First-principles data

r²SCAN+rVV10 run on amorphous Hf56Ta27Al17 oxide (remark: a learned potential made the glass; this method failed its lab check; its conductivities tend to be low) finished: Allen–Feldman thermal conductivity κ_AF at T = 600 K = 0.923 W/(m·K)
r²SCAN+rVV10 run on a-Al2O3–SiO2–B2O3 (43.7 mol% Al2O3, 41.3 mol% SiO2, 15.1 mol% B2O3) (remark: a learned potential made the glass; this method failed its lab check; its conductivities tend to be low) finished: Allen–Feldman thermal conductivity κ_AF at T = 600 K = 1.23 W/(m·K)
r²SCAN+rVV10 run on a-In2O3–Ga2O3–SnO2–ZnO (39.4 mol% In2O3, 18.1 mol% Ga2O3, 28.3 mol% SnO2, 14.2 mol% ZnO) (remark: a learned potential made the glass; this method failed its lab check; its conductivities tend to be low) finished: Allen–Feldman thermal conductivity κ_AF at T = 600 K = 0.905 W/(m·K)
r²SCAN+rVV10 run on a-Sb20Te43Se37 (at.%) (remark: a learned potential made the glass; this method failed its lab check; its conductivities tend to be low) finished: Allen–Feldman thermal conductivity κ_AF at T = 600 K = 0.152 W/(m·K)
r²SCAN+rVV10 run on a-Sb60Se30Te10 (remark: a learned potential made the glass; this method failed its lab check; its conductivities tend to be low) finished: Allen–Feldman thermal conductivity κ_AF at T = 600 K = 0.181 W/(m·K)
r²SCAN+rVV10 run on a-C83Si17 (2.318 g/cm3) (remark: a learned potential made the glass; this method failed its lab check; its conductivities tend to be low) finished: Allen–Feldman thermal conductivity κ_AF at T = 100 K = 0.420 W/(m·K), Allen–Feldman thermal conductivity κ_AF at T = 150 K = 0.700 W/(m·K), Allen–Feldman thermal conductivity κ_AF at T = 200 K = 0.934 W/(m·K), Allen–Feldman thermal conductivity κ_AF at T = 250 K = 1.12 W/(m·K), Allen–Feldman thermal conductivity κ_AF at T = 400 K = 1.48 W/(m·K), Allen–Feldman thermal conductivity κ_AF at T = 500 K = 1.61 W/(m·K)
r²SCAN+rVV10 run on a-SnO2–WO3–ZnO (69 mol% SnO2, 16 mol% WO3, 15 mol% ZnO) (remark: a learned potential made the glass; this method failed its lab check; its conductivities tend to be low) finished: Allen–Feldman thermal conductivity κ_AF at T = 600 K = 0.787 W/(m·K)
r²SCAN+rVV10 run on a-HfO2–SrO (69 mol% HfO2, 31 mol% SrO) (remark: a learned potential made the glass; this method failed its lab check; its conductivities tend to be low) finished: Allen–Feldman thermal conductivity κ_AF at T = 600 K = 0.793 W/(m·K)
r²SCAN+rVV10 run on a-Al2O3–BaO (50.4 mol% Al2O3, 49.6 mol% BaO) (remark: a learned potential made the glass; this method failed its lab check; its conductivities tend to be low) finished: Allen–Feldman thermal conductivity κ_AF at T = 100 K = 0.343 W/(m·K), Allen–Feldman thermal conductivity κ_AF at T = 150 K = 0.477 W/(m·K), Allen–Feldman thermal conductivity κ_AF at T = 200 K = 0.572 W/(m·K), Allen–Feldman thermal conductivity κ_AF at T = 250 K = 0.640 W/(m·K), Allen–Feldman thermal conductivity κ_AF at T = 400 K = 0.753 W/(m·K), Allen–Feldman thermal conductivity κ_AF at T = 500 K = 0.789 W/(m·K)
r²SCAN+rVV10 run on a-Ge49Se51 (at.%) (remark: a learned potential made the glass; this method failed its lab check; its conductivities tend to be low) finished: Allen–Feldman thermal conductivity κ_AF at T = 600 K = 0.204 W/(m·K)
r²SCAN+rVV10 run on a-Bi2O3–TeO2 (28.2 mol% Bi2O3, 71.8 mol% TeO2) (remark: a learned potential made the glass; this method failed its lab check; its conductivities tend to be low) finished: Allen–Feldman thermal conductivity κ_AF at T = 100 K = 0.271 W/(m·K), Allen–Feldman thermal conductivity κ_AF at T = 150 K = 0.346 W/(m·K), Allen–Feldman thermal conductivity κ_AF at T = 200 K = 0.399 W/(m·K), Allen–Feldman thermal conductivity κ_AF at T = 250 K = 0.437 W/(m·K), Allen–Feldman thermal conductivity κ_AF at T = 400 K = 0.497 W/(m·K), Allen–Feldman thermal conductivity κ_AF at T = 500 K = 0.516 W/(m·K)
r²SCAN+rVV10 run on a-Si19C53O9H19 (at.%, 2.348 g/cm3) (remark: a learned potential made the glass; this method failed its lab check; its conductivities tend to be low) finished: Allen–Feldman thermal conductivity κ_AF at T = 600 K = 1.27 W/(m·K)
r²SCAN+rVV10 run on a-In17Ge22Te61 (at.%) (remark: a learned potential made the glass; this method failed its lab check; its conductivities tend to be low) finished: Allen–Feldman thermal conductivity κ_AF at T = 100 K = 0.134 W/(m·K), Allen–Feldman thermal conductivity κ_AF at T = 150 K = 0.139 W/(m·K), Allen–Feldman thermal conductivity κ_AF at T = 200 K = 0.141 W/(m·K), Allen–Feldman thermal conductivity κ_AF at T = 250 K = 0.142 W/(m·K), Allen–Feldman thermal conductivity κ_AF at T = 400 K = 0.143 W/(m·K), Allen–Feldman thermal conductivity κ_AF at T = 500 K = 0.143 W/(m·K)
r²SCAN+rVV10 run on a-In2O3–Ga2O3–ZnO–SnO2 (29.8 mol% In2O3, 22.9 mol% Ga2O3, 29 mol% ZnO, 18.3 mol% SnO2) (remark: a learned potential made the glass; this method failed its lab check; its conductivities tend to be low) finished: Allen–Feldman thermal conductivity κ_AF at T = 600 K = 0.898 W/(m·K)
r²SCAN+rVV10 run on a-Nb2O5–Ta2O5–ZnO–TeO2 (54.5 mol% Nb2O5, 10.7 mol% Ta2O5, 13.2 mol% ZnO, 21.5 mol% TeO2) (remark: a learned potential made the glass; this method failed its lab check; its conductivities tend to be low) finished: Allen–Feldman thermal conductivity κ_AF at T = 600 K = 0.834 W/(m·K)
r²SCAN+rVV10 run on amorphous Ge39Sb28Se20Te13 (remark: a learned potential made the glass; this method failed its lab check; its conductivities tend to be low) finished: Allen–Feldman thermal conductivity κ_AF at T = 600 K = 0.167 W/(m·K)